Simulation summary

Within PBE, monoclinic Zn2GaScIn2O8 (No. 6) (remark: doubtful: it includes the strain energy of another functional's geometry) is found to have an energy of mixing ΔE_mix (reference states: InGaZnO4 and InScZnO4, both in space group R3m) of 1.503 meV/atom.